First-principles data

1. ReRh [Pmma, orthorhombic]: r2SCAN magnetization M 0.00 Bohr magnetons per atom
2. PbV$_{6}$S$_{8}$ [P1, triclinic]: r2SCAN cell volume per atom 17.4 Å^3/atom
3. NdLuNi$_{2}$C$_{4}$ [Amm2, orthorhombic]: r2SCAN mass density 8.16 g cm⁻³, decomposition energy (negative if stable) -7 meV/atom, electronic density of states at the Fermi level N(E$_{F}$) 0.23 per eV per atom
4. fluorite-type rhodium dihydride, (1 1 1)-oriented surface: r2SCAN+rVV10 γ$_{surf}$ 1.08 J/m2
5. thorium nitride iodide [P4/nmm, tetragonal], (0 0 1)-oriented surface: r2SCAN+D4 IP 6.19 eV
6. 4H-SiC with aluminum doping of 10^18.8 cm⁻³ for a growth temperature of 2200 °C and an anion share of 1: VASP (PBEsol with hybrid band edges) log10 p (cm^-3) 16.46, base-10 logarithm of the compensating charge per cubic centimeter 15.35, chemical-potential supersaturation -1.26 eV
7. (NH$_{4}$)$_{2}$Zn$_{2}$P$_{6}$O$_{18}$·8H$_{2}$O [P$\bar{1}$, triclinic]: r2SCAN+rVV10 magnetization M 0.00 Bohr magnetons per atom
8. L12 TiPt$_{3}$ [Pm$\bar{3}$m, cubic], neutral Ti monovacancy (V$_\text{Ti}$), Ti-rich regime: r2SCAN formation energy 2.66 eV
9. MgAuSb [P4/nmm, tetragonal], (1 0 0)-oriented surface: r2SCAN+rVV10 work function Φ 4.12 eV
10. (HF)2(HCl)(NH2F)(HOCl): PySCF (PBE-D3) E$_{b}$ per molecule 37.7 kJ mol⁻¹, percentage of the interaction energy beyond two-body terms 40.2 %, largest increase in H–F bond length 17.5 pm
11. GeI2 [R-3m], interstitial H: the study of a defect (r2SCAN+rVV10, against HSE06's band edges) defect formation energy (DFE) with E$_{F}$ at the center of the band gap, under defect-favoring growth conditions 1.73 eV
12. RbRh2As2 [I4/mmm]: PBE mass density 6.32 g cm⁻³, decomposition energy (negative if stable) -162 meV/atom, cohesive energy 4.24 eV per atom, electronic density of states at the Fermi level N(E$_{F}$) 0.33 per eV per atom